First-principles data

| crystal | case | functional | remark | mean energy of the lowest majority-spin W d level in the conduction band (above the valence band edge) [eV] | bottom of the lowest majority-spin W d level in the conduction band (above the valence band edge) [eV] | top of the lowest majority-spin W d level in the conduction band (above the valence band edge) [eV] | filling of the lowest majority-spin W d level in the conduction band [%] | share on W of the lowest majority-spin W d level in the conduction band [%] |
|---|---|---|---|---|---|---|---|---|
| W-doped InGaZnO4 (R3m, 25% of Ga sites substituted, 3.1×10²¹ cm⁻³) | layered Ga/Zn ordering, periodically repeated neutral impurities of Cs symmetry, r2SCAN lattice of the pure host crystal, spin-orbit coupling not included | DFT-r2SCAN | not checked against measurements; another form is close in energy, and other methods may prefer it; its carriers are neither clearly free nor bound | 2.37 | 1.94 | 2.51 | 100 | 68 |